indium(I) iodide (InI) (No. 63); derived from ABINIT (r2SCAN) and from the RPA on formation and cohesion (on r2SCAN's orbitals); shift in formation energy E_f on going from DFT to RPA -0.01 eV atom⁻¹